Task: estimate the PBEsol result for a neutral Si vacancy in Si2P2S (Cmc21) (30-atom cell).
Answer: average nearest-neighbor outward relaxation at the defect site 0.056 Å and maximum atomic displacement in the host lattice 0.994 Å

Task: estimate the PBEsol result for a neutral C vacancy (V_{C}) (site 3 of 3) in Ti2Ta2C3 (R3m) (28-atom simulation cell).
Answer: average nearest-neighbor outward relaxation at the defect site 0.022 Å and maximum atomic displacement in the host lattice 0.114 Å

Task: estimate the PBE result for a neutral Na vacancy (site 2 of 2) in NaAgCl2 (P2/m) (24-atom cell).
Answer: average nearest-neighbor outward relaxation at the defect site 0.058 Å and maximum atomic displacement in the host lattice 0.228 Å

Q: What does PBE give for a neutral Si vacancy (V_{Si}) (next to 2 Si, 3 Ti and 4 Zr) in ZrTiSi2 (Pmc21) (32-atom simulation cell)?
A: The average nearest-neighbor outward relaxation at the defect site is -0.022 Å and the maximum atomic displacement in the host lattice is 0.105 Å.

Task: estimate the PBE+D3(BJ) result for a neutral Se-on-S antisite defect (Se_{S}) (site 2 of 7) in Mo4SeS7 (Cm) (24-atom simulation cell).
Answer: average nearest-neighbor outward relaxation at the defect site 0.026 Å and maximum atomic displacement in the host lattice 0.038 Å

Task: estimate the PBE result for a neutral As vacancy (V_{As}) (site 1 of 2) in In2PAs (R3m) (32-atom simulation cell).
Answer: average nearest-neighbor outward relaxation at the defect site -0.155 Å and maximum atomic displacement in the host lattice 0.164 Å

Q: What does LDA give for a neutral C vacancy (V_{C}) (next to 6 Hf) in Hf3TiC4 (R-3m) (32-atom simulation cell)?
A: The average nearest-neighbor outward relaxation at the defect site is 0.064 Å and the maximum atomic displacement in the host lattice is 0.068 Å.

Task: estimate the PBEsol result for a neutral Si vacancy (V_{Si}) in SiGe2N4 (P21/m) (28-atom simulation cell).
Answer: average nearest-neighbor outward relaxation at the defect site 0.060 Å and maximum atomic displacement in the host lattice 0.217 Å

Q: What does r2SCAN give for a neutral Se vacancy (Vac_{Se}) in VSeO4 (P21/c) (48-atom simulation cell)?
A: The average nearest-neighbor outward relaxation at the defect site is 0.128 Å and the maximum atomic displacement in the host lattice is 0.320 Å.

Q: What does PBE give for a neutral Co vacancy (site 1 of 2) in Co3NiSi8 (Cmmm) (24-atom cell)?
A: The average nearest-neighbor outward relaxation at the defect site is -0.036 Å and the maximum atomic displacement in the host lattice is 0.080 Å.

Q: What does PBE give for a neutral Si vacancy (V_{Si}) in LaMnSi (P4/nmm) (24-atom simulation cell)?
A: The average nearest-neighbor outward relaxation at the defect site is -0.048 Å and the maximum atomic displacement in the host lattice is 0.088 Å.

Q: What does PBE give for a neutral P-on-Ga antisite defect (P_{Ga}) (site 1 of 6) in Ga3PSb2 (P3m1) (36-atom simulation cell)?
A: The average nearest-neighbor outward relaxation at the defect site is 0.043 Å and the maximum atomic displacement in the host lattice is 0.114 Å.